[GGA-PBEsol] Σ3 (111)[1-10] symmetric tilt grain boundary in fluorite NiSi2, pulled perpendicular to the grain boundary at 0 K with the cross-sectional lattice fixed, 30 sites, minimum width 3.8 Å, boundaries spaced 16 Å (remark: not checked against measurements): ideal tensile strength change with respect to the single crystal strained the same way in a minimal cell = -55.0 %